* hexagonal La2O3 (P-3m1), F on O's site next to Si on La's site, charge +1, spin 1/2, on the O site with 6 La at a mean 2.73 Å, about C1 symmetry, nucleus: La with 7 O at 2.40 to 2.86 Å, 3.8 Å from the atom with the most spin: DFT-HSE06 (remark: hardly checked against measurements for such a metal; this charge is never the stable one; the cell is far too small for this state; the orbital term is left out, and may be large; the isotropic part lacks core polarization) isotropic HFCC for lanthanum-139 34.3 MHz, lanthanum-139 axial hyperfine parameter b (with A∥ = a + 2b) 10.6 MHz